* wurtzite GaP [P63mc]: GGA-PBEsol (remark: doubtful: it includes the strain energy of another functional's geometry) energy difference ΔE with respect to the zincblende phase 7.84 meV/atom
* 4H-silicon carbide, started as P63mc (form 1): WC (remark: doubtful: it includes the strain energy of another functional's geometry) energy difference ΔE with respect to the zincblende phase -1.01 meV/atom